Calculated properties

crystal  symmetry  system  method  remark  result  observed
triclinic Ga$_6$AlAs$_4$Sb$_3$  P1  neutral gallium on the arsenic site (site 3 of 4), pure-element reservoirs, 28-atom supercell  PBEsol  doubtful  ΔE$_f$ 1.54 eV  -
tetragonal Mo$_{10}$B$_4$AsP  I422  -  r2SCAN  -  volume per atom 12.6 Å3/atom  -
monoclinic intermetallic TaNbV$_{10}$  C2/m  -  PET-OMAD-S (machine-learned potential)  -  formation energy 0.03 eV atom⁻¹  -
orthorhombic Zr$_2$ZnN (zirconium zinc nitride)  Cmcm  (001) face, film 8.8 angstroms in thickness  HSE06  -  electron work function 3.46 eV  -
trigonal Nb$_2$Mo$_2$S$_7$Se  P3m1  neutral sulfur vacancy (site 6 of 7), pure-element reservoirs, 36-atom supercell  rev-vdW-DF2  -  ΔE$_f$ 3.44 eV  -
YScSb$_2$ (yttrium scandium antimonide)  -  (001) film, roughly 8 Å in thickness, a {110} face of the cubic parent, outermost antimony substituted with phosphorus  HSE06  -  calculated band gap 0.48 eV  -
tetragonal rutile tin(IV) oxide  -  -  HSE06  -  calculated smallest direct gap 2.927 eV  band gap 3.5 eV (rutile)
In4GaAs4Sb  I-4m2  (100) surface, 8.6 Å film  HSE06  doubtful: it includes the strain energy of another functional's geometry  specific surface energy 0.48 J/m^2  -
Ag2MoBr6  R-3  -  rVV10  without LO-TO splitting  top zone-centre optical mode 200 1/cm  -
Ag4SnSe5  I4/m  (001) surface, 5.5 Å film  PBEsol  -  DOS within ~0.2 eV of E$_F$ 0.599 states/eV per atom  -
monoclinic InTaOBr$_4$  C2  sheet, 4-layer slab  TASK  -  ionisation energy 6.41 eV  -
Ti5Co4Al  P4/mmm  (110) surface, 8.1 Å film  r2SCAN  doubtful  DOS within ~0.2 eV of E$_F$ 0.634 states/eV per atom; spin polarisation in the vicinity of the Fermi level 33.54 %; largest on-site spin moment 1.492 μB  -
MgRh2Al  P4/mmm  -  r2SCAN+SOC  -  volume per atom 13.9 Å3/atom  -
tetragonal LaPt$_3$Sb (lanthanum platinum antimonide)  I4mm  (100) face, film 6.2 angstroms in thickness  HSE06  doubtful: it includes the strain energy of another functional's geometry  specific surface energy 1.05 J/m^2  -
tetragonal CaNiPN (100)  P4/nmm  film 7.2 angstroms in thickness  r2SCAN+rVV10  -  DOS within ~0.2 eV of E$_F$ 0.408 states/eV per atom  -
tetragonal intermetallic CrNi$_3$  P4/mmm  neutral nickel vacancy (next to 12 Ni), 36-atom simulation cell, Cr-rich chemical potentials  r2SCAN  -  ΔE$_f$ 1.84 eV  -